At the PBEsol+SOC level, Co4Pt in I4/m (spins parallel) shows a net magnetic moment μ of 1.36 μB per atom.

Measurements on Fe2O3 (maghemite (γ)) find a saturation moment per atom of 0.472 μB (0 K). At the BEEF-vdW level, Rh2O3(II)-type Fe$_2$O$_3$ shows a net magnetic moment μ of 1.56 μB per atom.

At the PBEsol+SOC level, InRhCo2C in P4/mmm (on the lattice of MgRhCo2C) shows a net magnetic moment μ of 0.00 μB per atom.

According to DFT-LDA, hafnium ruthenium nitride (Hf$_2$Ru$_3$N$_5$) in #139 (fixed Hf$_2$Ti$_3$N$_5$ cell) has a net magnetic moment μ of 0.10 μB per atom.

According to BLYP, cesium osmium bromide (CsOsBr$_6$) in #166 (at p = 1 GPa) has a net magnetic moment μ of 0.38 μB per atom.

At the MS0 level, the Ti-Mn-Pd-Cd compound TiMnPdCd in #47 (-1.5% (010) biaxial strain) (remark: doubtful) shows a net magnetic moment μ of 0.38 μB per atom.

According to HSE, strontium chromium niobium oxide (Sr$_2$CrNbO$_6$) in #12 (AFM, alternating (010) planes) has a net magnetic moment μ of 0.00 μB per atom.

According to PBEsol+SOC, AlB2-type CrB2 in P6/mmm (+1.5% biaxial strain in the (0001) plane) has a net magnetic moment μ of 0.12 μB per atom.